{"formula": "Zr2NbRu", "sg": "P4/mmm", "xc": "r2SCAN", "field gradient Vzz (Zr) [×10²¹ V/m²]": 0.29, "field gradient's asymmetry (Zr)": 0.00, "quadrupole coupling size (Zr) [MHz]": 1.22, "highest NQR line (Zr) [MHz]": 0.365, "field gradient Vzz (Nb) [×10²¹ V/m²]": 3.09, "field gradient's asymmetry (Nb)": 0.00}
{"formula": "TcO2F", "sg": "Imma", "xc": "r2SCAN", "field gradient Vzz (Tc) [×10²¹ V/m²]": -13.6, "field gradient's asymmetry (Tc)": 0.11, "quadrupole coupling size (Tc) [MHz]": 42.6, "highest NQR line (Tc) [MHz]": 7.08, "field gradient Vzz (F) [×10²¹ V/m²]": 15.6, "field gradient's asymmetry (F)": 0.06}
{"formula": "MnPt2Zn", "sg": "I4/mmm", "xc": "r2SCAN", "field gradient Vzz (Mn) [×10²¹ V/m²]": -2.07, "field gradient's asymmetry (Mn)": 0.00, "quadrupole coupling size (Mn) [MHz]": 16.5, "highest NQR line (Mn) [MHz]": 4.95, "field gradient Vzz (Zn) [×10²¹ V/m²]": -1.40, "field gradient's asymmetry (Zn)": 0.00}
{"formula": "Rb2KAlH6", "sg": "Fm-3m", "xc": "r2SCAN", "field gradient Vzz (Rb) [×10²¹ V/m²]": 0.00, "field gradient Vzz (K) [×10²¹ V/m²]": 0.00, "field gradient Vzz (Al) [×10²¹ V/m²]": 0.00, "field gradient Vzz (H) [×10²¹ V/m²]": 0.64, "field gradient's asymmetry (H)": 0.00, "quadrupole coupling size (H) [MHz]": 0.044}